Simulation summary

r²SCAN+rVV10 predicts that chalcopyrite BeGeAs₂ has a modulus of rigidity of 59 GPa and a tensile modulus of 141 GPa. r²SCAN+U gives Mg4 Ni1 O48 P16 V3 in P1̄ a modulus of rigidity of 46 GPa and a tensile modulus of 112 GPa. r²SCAN+D4 gives Ge1 O6 Sb2 in P312 a modulus of rigidity of 65 GPa and a tensile modulus of 167 GPa. r2SCAN meta-GGA gives Co8 Ir1 in I4/mmm a modulus of rigidity of 104 GPa and a tensile modulus of 269 GPa. r2SCAN meta-GGA predicts that WFe3B4 in Pm has a modulus of rigidity of 160 GPa and a tensile modulus of 395 GPa. r2SCAN meta-GGA predicts that Bi2 Na3 O6 in C2 has a modulus of rigidity of 28 GPa and a tensile modulus of 72 GPa. r2SCAN meta-GGA gives ordered Mg₀.₇₅Zn₀.₂₅O in Pmmm a modulus of rigidity of 116 GPa and a tensile modulus of 284 GPa. r²SCAN+rVV10 gives Sb1 Ti1 Y1 in P4/nmm a modulus of rigidity of 52 GPa and a tensile modulus of 131 GPa. r2SCAN meta-GGA gives B4 Er1 Rh4 in Ccce a modulus of rigidity of 91 GPa and a tensile modulus of 243 GPa. r2SCAN meta-GGA predicts that Ac2 S3 in Pnma has a modulus of rigidity of 32 GPa and a tensile modulus of 82 GPa. r2SCAN meta-GGA gives La4 N39 Ti26 in C2/m a modulus of rigidity of 82 GPa and a tensile modulus of 213 GPa. r2SCAN meta-GGA gives N18 Na3 Ti14 in C2/m a modulus of rigidity of 169 GPa and a tensile modulus of 405 GPa.